Computed values

Zn2AlAsSe2 [Imm2] was studied in r2SCAN meta-GGA, where its formation enthalpy equals -0.77 eV/atom. Within r2SCAN+U, Mg4Mo2O9 [C2/c] is found to have a G of 72 GPa and a Young's modulus (Y) of 188 GPa. Interstitial H (H(i)) in HfSn3O8 [P2] was studied in the study of a defect in DD-RSH-CAM (with r2SCAN+rVV10's lattice and size correction), where its DD-RSH-CAM formation energy of H_i⁺ at the VBM referenced to H2 gas equals -3.56 eV. NaLa3CdO6 [R-3c] was studied in HSE06 hybrid DFT, where its calculated bandgap energy equals 4.91 eV. Cd2Zn5Cl12 [P1] was studied in r2SCAN+rVV10, where its formation enthalpy equals -1.32 eV/atom. Within r2SCAN meta-GGA, Ba4Lu2ScHO7I2 [I4mm] is found to have a mass density of 6.27 g/cc, an energy relative to the most stable decomposition products of 54 meV per atom and a cohesion energy of 5.65 eV/atom. HfSbTe4 [P2/m] was studied in r2SCAN+rVV10, where its formation enthalpy equals -0.49 eV/atom. Cs2Ba2SrO4 [P3m1] was studied in r2SCAN+rVV10, where its mass density equals 5.50 g/cc, its energy relative to the most stable decomposition products equals 26 meV per atom and its cohesion energy equals 4.46 eV/atom. Within DFT (PBEsol), Zn13CrO14 [P1] is found to have a mass density of 5.63 g/cc, an energy relative to the most stable decomposition products of 72 meV per atom and a DOS(EF) of 0.13 per eV per atom. Within r2SCAN+rVV10, Ba4AsTe2Br [I4/mmm] is found to have a G of 18 GPa and a Young's modulus (Y) of 44 GPa. MgNiP2S6 [P21] was studied in r2SCAN+rVV10, where its mean atomic volume equals 19.6 A^3/atom. Within HSE06 hybrid DFT, RbCu2I3 [Pnma] is found to have a calculated direct band gap of 3.61 eV. Within r2SCAN meta-GGA, WPt4 [I4/m] is found to have a B0 of 297 GPa. SrAl2C2 [Fddd] was studied in r2SCAN meta-GGA, where its mean atomic volume equals 14.0 A^3/atom. Within optB86b-vdW, ordered Cs0.5Li0.5Al2SbTe2 [Imm2] is found to have a magnetic moment of 0.00 μB per atom. Within r2SCAN meta-GGA, Cu2CdGeSeS3 [Cm] is found to have a G of 28 GPa and a Young's modulus (Y) of 75 GPa. Within r2SCAN meta-GGA, hexagonal perovskite Ba5Ta4O15 is found to have a magnetic moment of 0.00 μB per atom. Within r2SCAN meta-GGA, the (100) surface of FeSn3 [Cmce] is found to have a workfunction of 4.33 eV. CaLaRuSn [Pnma] was studied in r2SCAN meta-GGA, where its mean atomic volume equals 26.5 A^3/atom. Within r2SCAN meta-GGA, Ca3CdSe3S [Pm-3m] is found to have a mean atomic volume of 24.7 A^3/atom. Within r2SCAN meta-GGA, the (01-15) surface of Ba3Ta2O8 [R-3m] is found to have a surface energy of 0.61 J/m2. Within r2SCAN meta-GGA, MnAs2 [Pa-3] is found to have a mass density of 6.09 g/cc, an energy relative to the most stable decomposition products of 46 meV per atom and a DOS(EF) of 0.17 per eV per atom. EuAg3MgIr3(SO4)8 [C2/m] was studied in r2SCAN meta-GGA, where its formation enthalpy equals -1.37 eV/atom. Within the study of adsorption in HSE06 (starting from r2SCAN's structures), zincblende GaAs(110) is found to have an E_ads(H) from HSE06 of 0.72 eV. Within r2SCAN meta-GGA, ordered Mg0.7Zn0.3O [Pmmm] is found to have a G of 111 GPa and a Young's modulus (Y) of 274 GPa. Within r2SCAN+rVV10, Li5Tl4Ag4Zn2In5S20 [I-4] is found to have a B0 of 50 GPa. Zr2VAl3 [Cmcm] was studied in r2SCAN meta-GGA, where its mass density equals 4.86 g/cc, its energy relative to the most stable decomposition products equals -25 meV per atom, its cohesion energy equals 5.00 eV/atom and its DOS(EF) equals 0.15 per eV per atom. Within r2SCAN meta-GGA, SrYPd6B [F-43m] is found to have a G of 34 GPa and a Young's modulus (Y) of 93 GPa. A (100) slab of NaHfO(AsO4) [Pna2_1] was studied in r2SCAN meta-GGA, where its surface energy equals 0.96 J/m2. Within r2SCAN meta-GGA, Y3BiS6(111) [Ia-3] is found to have an ionisation energy of 5.82 eV. Within r2SCAN meta-GGA, ordered Ta1.5Nb3.5Pd8 [Pmmm] is found to have a G of 73 GPa and a Young's modulus (Y) of 197 GPa. Within r2SCAN+rVV10, Li2ZnSe2(102) [P-4m2] is found to have a surface energy of 0.50 J/m2.